Within PBEsol on r2SCAN geometries, Ti diffusion via vacancies in TaN [P-62m, No. 189] (substitutional on the Ta site, paired with V_Ta) (remark: the same calculation in r2SCAN missed its lab check; may not be converged with the cell's size) is found to have an E$_a$ for diffusion at constant c$_v$ of 4.11 eV. Within rev-vdW-DF2 with spin-orbit coupling, a vdW bilayer of GaSe with zero twist angle and AbbA BccB stacking (out-of-plane pressure of 1 GPa, stacking labeled bottom to top, anions in uppercase) (remark: not checked against measurements) is found to have a VBM energy at 0.14 of the way from Γ to K, with the vacuum level above the slab set to zero of -5.584 eV, a proportion of the valence-band-edge state localised in layer 1 from the bottom of 49 %, a proportion of the valence-band-edge state localised in layer 2 from the bottom of 51 %, a conduction band edge at Γ with respect to the vacuum level above the slab of -4.310 eV, a wavefunction weight on layer 1 from the bottom at the conduction band edge E$_c$ of 50 % and a wavefunction weight on layer 2 from the bottom at the conduction band edge E$_c$ of 50 %. the gas-phase dissociative ionization e⁻ + NiCl2(NCMe) → NiCl(NCMe)⁺ + Cl + 2 e⁻ (NCMe: acetonitrile) was studied in CCSD(T)//ωB97X-D3(BJ) (remark: not checked against measurements), where its thermochemical threshold E$_{th}$(0 K) equals 10.75 eV. The In-Li pair (In$_{\mathrm{Hf}}$–Li$_{\mathrm{i}}$) in monoclinic HfO$_2$ [P2$_1$/c, No. 14] (charge +1, spin 1/2, about C1 symmetry, nucleus: Hf with 7 O at 2.05 to 2.24 Å, 3.56 Å from the atom with the most spin) was studied in PBEsol on HSE06 geometries, where its Voronoi spin population of the atom equals -0.004 electrons. Within r²SCAN, the F-Si pair (FO–SiHf) in HfSiO$_4$ [I4$_1$/amd, No. 141] (ground-state configuration in each charge state) (remark: not checked against measurements) is found to have a trap level E$_t$ − E$_v$ (+1/0) of 3.72 eV, a pressure coefficient of the (+1/0) transition level relative to the valence band maximum of 53 meV/GPa and a d(E$_C$ − E$_T$)/dp, +1/0 level of -28 meV/GPa. gaseous ZnCl(hmds) (name: (bis(trimethylsilyl)amido)chlorozinc) was studied in binary-encounter-Bethe (BEB) theory on G0W0 levels//ωB97X-D3(BJ) (remark: not checked against measurements), where its incident electron energy at maximum ionization cross section equals 72 eV. Within ωB97M-V//r2SCAN+rVV10, the etch reaction 1/2 La2O3(s) + 3 HCl(g) + NH3(g) → LaCl3(NH3)(g) + 1.5 H2O(g) of bulk La2O3 [P-3m1] (remark: only r2SCAN+rVV10 has a lab check's verdict; the last uptake includes an O atom's return to its site) is found to have an overall ΔE per removed atom of -0.63 eV. α-Ga$_2$O$_3$ (R-3c) doped with Ge on 3.12% of the Ga sites (1.3×10²¹ cm⁻³) (regularly spaced neutral dopants, constrained to the pristine r2SCAN cell, no SO coupling) was studied in r²SCAN (remark: not checked against measurements), where its Fermi level position above the CBM equals 1.271 eV. Within r²SCAN, TaC [Fm-3m] (in tension along [110], other stresses relaxed) is found to have an elastic strain energy per atom under a tensile strain of 1% of 1.8 meV per atom, an elastic strain energy per atom under a tensile strain of 2.5% of 11.1 meV per atom, an elastic strain energy per atom under a tensile strain of 5% of 41.9 meV per atom and an elastic strain energy per atom under a tensile strain of 7.5% of 88.7 meV per atom. Within HSE06 (partly with r2SCAN force constants) + T-matrix and Boltzmann transport, substitutional Zr on the Mg site (ZrMg) in MgO [Fm-3m, No. 225] (q = +1, 1 unpaired spin, without phonon-carrier scattering) (remark: the same calculation in r2SCAN missed its lab check on dopants that give free carriers; the defect's scattering is probably a little low; leaves out scattering by the defect's spin or reorientation) is found to have a lattice contribution to the thermal conductivity at 300 K with 1 × 10¹⁷ defects per cm³ of 54.8 W/m-K, a phonon heat conductivity for 1 × 10¹⁸ defects per cubic centimetre at 300 K of 54.6 W/m-K, a κ$_{lat}$(300 K) at a defect concentration of 1×10¹⁹ cm⁻³ of 52.1 W/m-K, a lattice thermal conductivity (LTC) with 1 × 10^20 defects/cm^3 at T = 300 K of 39.9 W/m-K and a κ$_L$ at 300 K with 1 × 10²¹ defects/cm³ of 18.7 W/m-K. Within r2SCAN+rVV10, a surface N atom (bonded to H and Ti, and to N of the adsorbate; 1.1 Å above the adsorbate-free surface's top heavy atom) beside adsorbed atomic N on TiN(111) slab capped by a complete layer of NH in place of the next N plane (1.08 nm⁻² coverage) (remark: an idealized termination; a bond of the surface opens) is found to have a r(N-H) of 1.03 Å, a r(N-Ti) of 2.14 Å and a N–N_ads bond length of 1.36 Å. Within LDA, lutetium-doped Hf$_{0.5}$Zr$_{0.5}$O$_2$ in the polar Pca2_1 phase, Lu on 6.25% of cation sites with compensating V_O on 1.56% of O sites ((001)-oriented film at +2% epitaxial strain, biaxial, one Hf$_{15}$Zr$_{15}$Lu$_2$O$_{63}$ special quasirandom structure, uniform switching through the Pbcm phase, oxygen ions passing through the cation planes) (remark: the same calculation in r2SCAN+rVV10 missed its lab check; real films switch at far lower fields) is found to have an E$_c$,int from the path's maximum slope, forward direction of 16.9 MV/cm and an intrinsic coercive field from max. dE/dP along the path, backward switching of 15.8 MV/cm.